{"formula": "MgO2Zn", "sg": "R-3m, No. 166", "case": "-2% isotropic strain within the (0001) plane", "xc": "DFT-PBE", "wavenumber of the lowest-lying optical phonon at the Brillouin zone centre (negative if imaginary) [1/cm]": 160.3, "average electronic part of the relative permittivity": 3.997, "direction-averaged n(0)": 1.999, "double refraction (ne − no)": 0.005}
{"formula": "B2 AlPt", "sg": "Pm-3m, No. 221", "xc": "DFT-PBE", "bulk modulus B0 [GPa]": 185}
{"formula": "HfSnSSe3", "sg": "P3m1", "case": "+1% biaxial strain in the (0001) plane", "xc": "r2SCAN+D3(BJ)", "harmonic average of the effective mass of holes over crystal directions [m₀]": 0.306, "strain energy [meV per atom]": 2.185, "avg. in-plane stress (+ = tension) [GPa]": 1.438}
{"formula": "GeN8Si5", "sg": "Pm, No. 6", "case": "-1.6% isotropic strain within the (001) plane", "xc": "DFT-PBEsol", "V/N [Å³ per atom]": 10.6}
{"formula": "Ba2HfO6Pb", "sg": "P4/mmm, No. 123", "case": "+2.4% strain applied along the [001] axis", "xc": "r2SCAN+SOC", "strain energy [meV per atom]": 6.045, "uniaxial normal stress (compression negative) [GPa]": 5.165}
{"formula": "rutile-type silicon(IV) oxide", "case": "pressure: 8 GPa", "xc": "DFT-r2SCAN", "electron effective mass [m₀]": 0.45, "lab value": "SiO2 (amorphous): electron mass 0.5 m_e (film, tunnelling effective mass, thermally grown thin oxide, Fowler-Nordheim tunnelling)"}
{"formula": "HfRu2Y", "sg": "P4/mmm, No. 123", "xc": "MACE-MPA-0 (machine-learned potential)", "V/N [Å³ per atom]": 18.5}
{"formula": "AlGaIn4S3Se3", "sg": "Cm, No. 8", "case": "-2% isotropic strain within the (001) plane", "xc": "SevenNet-l3i5+D3(BJ) (machine-learned potential)", "remark": "doubtful: it relaxed to a cell whose proportions differ from the given one's by over 8%", "strain energy [meV per atom]": 4.659, "avg. in-plane stress (+ = tension) [GPa]": -1.659}